First-principles data

crystal  system  functional  remark  result
CH3NCH2 adsorbed on Si-terminated NiSi2(111)  -  RPBE//rev-vdW-DF2  the same calculation in rev-vdW-DF2 missed its lab check  E_ads (negative if bound) -0.59 eV; formation energy taking CH4(g), NH3(g) and H2(g) as reference states 2.73 eV
AlMeCl2 adsorbed on Si(100)-(2×1), with one OH and one H on each dimer, and every OH on the same side of the row  molecularly adsorbed at 0.85 per nm²  RPBE-D3//r2SCAN+rVV10  not checked against measurements; counts from the monomer, though the vapour can be largely dimers  adsorption energy E_ads (negative = exothermic) -1.49 eV
HCl adsorbed on fluorinated anatase TiO2(101), with 5.2 terminal F and 5.2 bridging F per nm²  molecularly adsorbed at 0.86 per nm²  rev-vdW-DF2//r2SCAN+rVV10  not checked against measurements  adsorption energy E_ads (negative = exothermic) -0.17 eV
Al(CH3)I2 adsorbed on Cu(111)  -  r2SCAN+rVV10//rev-vdW-DF2  the same calculation in rev-vdW-DF2 missed its lab check  E_ads (negative if bound) -2.75 eV; formation energy taking Al(s), CH4(g), HI(g) and H2(g) as the reference states -4.08 eV
MoF6 on hydroxylated bixbyite Y2O3(111) with 3.1 bridging OH per nm²  molecularly adsorbed at 0.52 per nm²  r2SCAN+rVV10  not checked against measurements; a bond of the surface opens  adsorption energy E_ads (negative = exothermic) -3.99 eV
CH3NH2 adsorbed on Mo/Si-terminated tetragonal MoSi2(110)  -  optB88-vdW//rev-vdW-DF2  the same calculation in rev-vdW-DF2 missed its lab check  E_ads (negative if bound) -1.38 eV; formation energy taking CH4(g), NH3(g) and H2(g) as reference states -0.35 eV
N2 adsorbed on bare α-Al2O3(0001)  coverage 0.73 per nm², intact  r2SCAN+rVV10  -  adsorption energy E_ads (negative = exothermic) -0.49 eV
BH3 on Cl-precovered Rh(111) (4.0 Cl/nm²)  surface cell area 1.01 nm²  r2SCAN+rVV10//rev-vdW-DF2  the same calculation in rev-vdW-DF2 missed its lab check on clean surfaces; the slab's lower magnetic state isn't used  E_ads (negative if bound) -2.68 eV; E_ads − E_ads(clean surface), positive if weaker 0.36 eV
H2 adsorbed at the (011) face of PtSi with Si termination (axis convention b < a < c)  -  r2SCAN+rVV10//rev-vdW-DF2  the same calculation in rev-vdW-DF2 missed its lab check  E_ads (negative if bound) -0.05 eV
Hf(NEtMe)4 adsorbed on hydroxylated hexagonal La2O3(0001), with 10.0 OH per nm²  molecularly adsorbed at 0.83 per nm²  rev-vdW-DF2//r2SCAN+rVV10  not checked against measurements; one of several forms of this termination; the surface is metastable, as it has a lower form; a bond of the surface opens  adsorption energy E_ads (negative = exothermic) -1.50 eV
Mo(CO)6/α-quartz SiO2(0001) (bare, Si–O–Si-terminated)  molecularly adsorbed at 0.70 per nm²  HSE06-D3//r2SCAN+rVV10  not checked against measurements  adsorption energy E_ads (negative = exothermic) -0.49 eV
SiO adsorbed on CsCl-type RuSi(110) with Ru/Si termination  -  optB88-vdW//rev-vdW-DF2  the same calculation in rev-vdW-DF2 missed its lab check; a pose that displaces a surface atom is lower  E_ads (negative if bound) -1.87 eV; formation energy taking H2O(g), SiH4(g) and H2(g) as reference states -0.64 eV
EtOH adsorbed on a free monolayer of WS2  molecularly adsorbed at 0.72 per nm²  rev-vdW-DF2//r2SCAN+rVV10  not checked against measurements  adsorption energy E_ads (negative = exothermic) -0.27 eV
adsorbed XeF2 on the hydroxylated (-111) surface of monoclinic ZrO2, with 4.5 bridging OH groups per nm²  molecularly adsorbed at 0.75 per nm²  rev-vdW-DF2//r2SCAN+rVV10  not checked against measurements; at best metastable, as a reacted form is lower in r2SCAN+rVV10  adsorption energy E_ads (negative = exothermic) -0.63 eV
BCl3 adsorbed on Si0.5Ge0.5(100)-(2×1), with one Cl on each dimer atom  coverage 0.82 per nm², intact  r2SCAN+rVV10  not checked against measurements; one random arrangement of the alloy  adsorption energy E_ads (negative = exothermic) -0.26 eV
MoCp(CO)2(NO) adsorbed on Mo(321)  -  optB88-vdW//rev-vdW-DF2  the same calculation in rev-vdW-DF2 missed its lab check  E_ads (negative if bound) -6.07 eV; formation energy referenced to solid Mo and gas-phase CH4, H2O, NH3 and H2 5.35 eV
H2S adsorbed on a free monolayer of WSe2  coverage 0.66 per nm², intact  ωB97M-V//r2SCAN+rVV10  not checked against measurements  adsorption energy E_ads (negative = exothermic) -0.19 eV
N2/Ir(111), clean surface  molecularly adsorbed at 0.98 per nm²  rev-vdW-DF2  the same calculation in r2SCAN+rVV10 missed its lab check  adsorption energy E_ads (negative = exothermic) -0.55 eV
Si3H8 adsorbed on Si-terminated C54-TiSi2(111)  -  RPBE//rev-vdW-DF2  the same calculation in rev-vdW-DF2 missed its lab check; some starts fell apart, so it may be short-lived  E_ads (negative if bound) 0.42 eV; reaction energy of formation from gaseous SiH4 and gaseous H2 0.63 eV
enol form of acetylacetone adsorbed on the clean GaAs(110) surface  molecularly adsorbed at 0.74 per nm²  ωB97M-V//r2SCAN+rVV10  the same calculation in r2SCAN+rVV10 missed its lab check  adsorption energy E_ads (negative = exothermic) -1.17 eV
CHF3 adsorbed on TiN(111), with a full layer of O in the places of the next N  coverage 1.08 per nm², intact  r2SCAN+rVV10  not checked against measurements; an idealized termination  adsorption energy E_ads (negative = exothermic) -0.23 eV
clean Cu2O(111) with adsorbed CF4  molecularly adsorbed at 0.81 per nm²  ωB97M-V//r2SCAN+rVV10  not checked against measurements; the surface is metastable, as it has a lower form  adsorption energy E_ads (negative = exothermic) -0.24 eV
H2O/m-HfO2(-111) (clean surface)  molecularly adsorbed at 0.76 per nm²  ωB97M-V//r2SCAN+rVV10  at best metastable, as a reacted form is lower in r2SCAN+rVV10  adsorption energy E_ads (negative = exothermic) -1.40 eV
N2 on CO-precovered Ru(0001) (7.9 CO/nm²)  surface cell area 1.02 nm²  optB88-vdW//rev-vdW-DF2  the same calculation in rev-vdW-DF2 missed its lab check on clean surfaces  E_ads (negative if bound) -0.45 eV; E_ads − E_ads(clean surface), positive if weaker 0.28 eV
adsorbed Zn atom on Ni(111)  -  r2SCAN+rVV10//rev-vdW-DF2  the same calculation in rev-vdW-DF2 missed its lab check  E_ads (negative if bound) -1.83 eV; ΔE_form vs. Zn(s) -0.15 eV
adsorbed CH3NH2 on Sc–Si-terminated ScSi(010) (lattice constants ordered c < a < b)  -  optB88-vdW//rev-vdW-DF2  the same calculation in rev-vdW-DF2 missed its lab check; the program warned about an electronic state  E_ads (negative if bound) -1.21 eV; formation energy taking CH4(g), NH3(g) and H2(g) as reference states -0.18 eV
PhSH adsorbed on bare RuO2(110)  molecularly adsorbed at 0.85 per nm²  r2SCAN+rVV10  this method missed its lab check; the slab's magnetism is unchecked; the slab's magnetism is probably much exaggerated; at best metastable, as a reacted form is lower in r2SCAN+rVV10  adsorption energy E_ads (negative = exothermic) -2.28 eV
HfCp(NMe2)3 adsorbed on bare Ti(0001)  molecularly adsorbed at 0.84 per nm²  vdW-DF2  the same calculation in r2SCAN+rVV10 missed its lab check; at best metastable, as a reacted form is lower in r2SCAN+rVV10  adsorption energy E_ads (negative = exothermic) -1.52 eV
CHF3 adsorbed on OH-terminated amorphous InGaZnO4 (6.9 OH nm⁻²)  molecularly adsorbed at 0.86 per nm²  RPBE-D3//r2SCAN+rVV10  not checked against measurements; one small patch, and a learned potential made the glass; the surface is metastable, as it has a lower form  adsorption energy E_ads (negative = exothermic) -0.39 eV
Ta(NMe2)5 adsorbed on amorphous Si3N4 with 4.3 NH2 and 4.3 NH per nm²  molecularly adsorbed at 0.86 per nm²  RPBE-D3//r2SCAN+rVV10  not checked against measurements; one small patch, and a learned potential made the glass; the surface is metastable, as it has a lower form  adsorption energy E_ads (negative = exothermic) -1.04 eV